Calculated properties

(010) PuOsB4 surface (Cmmm), 14.1 Å thick film / optPBE-vdW (remark: not the ground state) / work function 3.4 eV
Ca5Ag (C2/m) / r2SCAN+rVV10 (remark: doubtful: it includes the strain energy of another functional's geometry) / formation energy -0.1 eV/atom